DFT results

bare Ru(0001) versus amorphous Ta2O5 with 4.7 OH per nm², initial uptake of (1-ethyl-1,4-cyclohexadiene)(ethylbenzene)ruthenium with no inhibitor, precursor at 10 Pa by transition-state theory on r²SCAN+rVV10 (no better than guessing on published processes) (remark: this method missed its lab check on sticking probabilities; first steps on ideal surfaces, not a film's selectivity; one patch of a glass that a learned potential made; the limits are for a further step that takes 1 s or no time; the slab has a lower form; this approach missed its lab check on selectivity; uptake on Ru(0001) may be too high; uptake on Ta2O5 may be too low) → lower estimate of log10 of the relative uptake rate, Ru(0001) vs. Ta<sub>2</sub>O<sub>5</sub>, at T = 150 °C 0.0, lower estimate of log10 of the relative uptake rate, Ru(0001) vs. Ta<sub>2</sub>O<sub>5</sub>, at T = 250 °C 0.1, lower estimate of log10 of the relative uptake rate, Ru(0001) vs. Ta<sub>2</sub>O<sub>5</sub>, at T = 350 °C 0.8, upper estimate of log10 of the uptake rate on Ru(0001) relative to Ta<sub>2</sub>O<sub>5</sub> at 150 °C 9.1, upper estimate of log10 of the uptake rate on Ru(0001) relative to Ta<sub>2</sub>O<sub>5</sub> at 250 °C 11.1, upper estimate of log10 of the uptake rate on Ru(0001) relative to Ta<sub>2</sub>O<sub>5</sub> at 350 °C 12.5